DFT results

Task: estimate the DFT (PBEsol) result for NaLiH2Se2 (space group P1, #1).
Answer: static dielectric constant 5.4

Task: estimate the r2SCAN meta-GGA result for CsAcS2 (space group R-3m, #166).
Answer: static dielectric constant 11.3

Q: What does r2SCAN meta-GGA give for Y2SeH4 (space group R-3m)?
A: The static dielectric constant is 16.4.

Q: What does DFT (PBEsol) give for Sr2GeO4 (space group P21/c, #14)?
A: The static dielectric constant is 13.2.

Q: What does r2SCAN meta-GGA give for Lu2ZnTiO6 (space group R-3) (on the lattice of La2ZnTiO6)?
A: The static dielectric constant is 43.4.

Task: estimate the DFT (PBEsol) result for CsNaPH (space group P3m1).
Answer: static dielectric constant 10.5

Q: What does r2SCAN meta-GGA give for Pb6SiO8 (space group F-43m, #216)?
A: The static dielectric constant is 11.7.

Task: estimate the r2SCAN meta-GGA result for Be2Al2Si2P5N (space group P1, #1) (uniaxially strained by -2.4% along [100]) (remark: doubtful).
Answer: static dielectric constant 11.3

Task: estimate the DFT (PBEsol) result for BaSeI (space group Immm).
Answer: static dielectric constant 7.5

Q: What does r2SCAN meta-GGA give for La2Hf2O7 (space group C2/m, #12)?
A: The static dielectric constant is 11.0.
When La2Hf2O7 (phase not stated) is measured, the static permittivity is 22 (298 K, 25 nm epitaxial film on Si(001), high frequency, approximate, C-V accumulation capacitance).

Q: What does DFT (PBEsol) give for CdTiTeO6 (space group P312, #149)?
A: The static dielectric constant is 17.6.

Q: What does DFT (PBEsol) give for Tl2ZnF4 (space group I4/mmm, #139) (remark: doubtful: two programs disagree under PBEsol)?
A: The static dielectric constant is 41.0.